BaSi6ON8 (Imm2, No. 44)
functional: DFT (r2SCAN)
remark: signs depend on the cell's orientation
frequency-doubling coefficient d33: 1.43 pm/V
frequency-doubling coefficient d32: -1.03 pm/V
frequency-doubling coefficient d31: -0.40 pm/V

Li7NbO6 (R3, No. 146)
functional: DFT (r2SCAN)
remark: signs depend on the cell's orientation
frequency-doubling coefficient d22: -1.37 pm/V
frequency-doubling coefficient d31: 0.10 pm/V
frequency-doubling coefficient d33: -0.07 pm/V
frequency-doubling coefficient d11: -0.04 pm/V

CaGa4O7 (Pmn2_1, No. 31)
functional: DFT (r2SCAN)
remark: signs depend on the cell's orientation
frequency-doubling coefficient d31: -1.35 pm/V
frequency-doubling coefficient d33: 0.71 pm/V
frequency-doubling coefficient d32: 0.20 pm/V

Mg2InSbO6 (R3, No. 146)
functional: DFT (r2SCAN)
remark: signs depend on the cell's orientation
frequency-doubling coefficient d33: -3.60 pm/V
frequency-doubling coefficient d22: 1.46 pm/V
frequency-doubling coefficient d11: 1.06 pm/V
frequency-doubling coefficient d31: -0.40 pm/V

CuCdAlS3 (Cm, No. 8)
functional: DFT (r2SCAN)
remark: signs depend on the cell's orientation
frequency-doubling coefficient d32: -21.6 pm/V
frequency-doubling coefficient d33: -19.1 pm/V
frequency-doubling coefficient d11: 12.8 pm/V
frequency-doubling coefficient d31: 10.8 pm/V
frequency-doubling coefficient d12: 1.12 pm/V
frequency-doubling coefficient d13: -0.16 pm/V

Y3InO6 (Cmc2_1, No. 36)
functional: DFT (r2SCAN)
remark: signs depend on the cell's orientation
frequency-doubling coefficient d33: -1.01 pm/V
frequency-doubling coefficient d32: -0.92 pm/V
frequency-doubling coefficient d31: 0.18 pm/V

Na3Sr(CO3)(PO4) (P21)
functional: DFT (r2SCAN)
remark: signs depend on the cell's orientation
frequency-doubling coefficient d23: -0.32 pm/V
frequency-doubling coefficient d22: 0.27 pm/V
frequency-doubling coefficient d16: -0.14 pm/V
frequency-doubling coefficient d14: -0.03 pm/V

GaP
functional: DFT (r2SCAN)
remark: signs depend on the cell's orientation
frequency-doubling coefficient d14: 42.1 pm/V